DFT results

Crystal; Space group; System; Theory; Remark; Density of states within about 0.2 eV of the Fermi level [states/eV per atom]
As1 Mg2 Pt3; R3̄m; on the lattice of Mg2Ni3As; rev-vdW-DF2; -; 0.294
Mg2 N1 O1 Sc6; Fm3̄m; -; AM05; doubtful: the average over energy may be far from the value at the Fermi level itself, and can even change the other way; 0.762
ordered Ta₀.₅Nb₀.₅Mo; Fm3̄m; -; DFT-r2SCAN; doubtful; 0.617
ordered YSb₀.₂P₀.₈; Immm; +4.5% shear strain between [010] and [001]; OFR2; -; 0.115